First-principles data

amorphous InGaZnO4 of low density (5.53 g/cm³), O atom (bonded to 3 In; 3.49 Å from the defect) at an O vacancy (charge 0; the missing O was bonded to 2 In and 2 Ga; nearest metals Ga at 1.7 Å, In at 1.8 Å, In at 2.4 Å, Ga at 2.5 Å and In at 3.3 Å)
functional: HSE06 on r2SCAN geometries
remark: such values missed their lab check; a learned potential made the glass; the sign means little, as η is near 1
quadrupole coupling C_Q of ¹⁷O: 5.15 MHz

NH on hydroxylated α-quartz SiO$_2$(0001) with 9.7 geminal (Q2) silanols per nm², coverage 0.70 per nm², reacted: NOH2 (with OH from the surface, on Si)
functional: r2SCAN+rVV10
remark: this method missed its lab check; other products may be lower
reactive adsorption energy from the gas (negative if exothermic): -1.31 eV